- Hf1 Si6 Ta2 in C222: PET-OMAD-S (machine-learned potential) formation energy -0.58 eV per atom
- C5 Ge1 Sn6 in P3m1: r²SCAN density of states within about 0.4 eV of the Fermi level 0.172 states/eV per atom
- S1 Se3 Sn1 Ti1 in Cm, two-dimensional (2D) nanosheet, 1 layer: PBE+D3(BJ) mean distance to the nearest neighbour 2.542 Å, height between the outermost atoms 3.179 Å, lattice constant a 3.566 Å, lattice constant b 6.507 Å
- AlIn2P2As in I-4m2, Si substituting for As, 1 in 5: GGA-PBEsol lattice constant a 4.075 Å, lattice constant c 17.63 Å, mean distance from the doped site to its 4 nearest neighbours 2.543 Å, change in volume per atom -0.173 %